DFT results

vacuum-separated HfO$_2$ (112) slab containing 7 cation planes and constructed from the tetragonal structure (space group P42/nmc), 3.6 x 3.6 x 5.2 Å reference cell for hkl, uncovered surfaces
functional: PBEsol on r²SCAN+rVV10 geometries
remark: not checked against measurements; the film left that phase as it relaxed, and what it became depends on the search
surface excess energy per unit area relative to the parent crystal, averaged over both sides: 1.593 J m⁻²
total energy relative to the bulk m-phase (P21/c): 651.2 meV per cation
magnitude of the vacuum potential step across the slab: 0.16 eV

free-standing (111) slab of polar orthorhombic (Pca21) Hf$_{0.5}$Zr$_{0.5}$O$_2$ with 5 cation layers, [001] polar axis, Hf and Zr on alternating atomic planes, HF adsorbed on both surfaces at 4 per 45 Å² each
functional: r²SCAN on r²SCAN+rVV10 geometries
remark: not checked against measurements; includes the effect of the field from its faces' net charge
slab energy in excess of the bulk crystal and free HF at 0 K, divided by the total area of both surfaces: -0.892 J m⁻²
E$_{form}$ from bulk monoclinic P21/c and free molecular HF at 0 K: -198.2 meV per cation
mean HF uptake energy per molecule, relative to the adsorbate-free film (negative if downhill): -1.633 eV

slab model of the cubic ZrO$_2$ (110) surface (Fm-3m, free-standing, 8 cation layers), 2 H$_2$O adsorbed on each surface per 36 Å² cell
functional: LDA on r²SCAN+rVV10 geometries
remark: not checked against measurements; the film left that phase as it relaxed, and what it became depends on the search
slab energy in excess of the bulk crystal and free H$_2$O at 0 K, divided by the total area of both surfaces: -0.253 J m⁻²
E$_{form}$ from bulk monoclinic P21/c and free molecular H$_2$O at 0 K: 22.9 meV per cation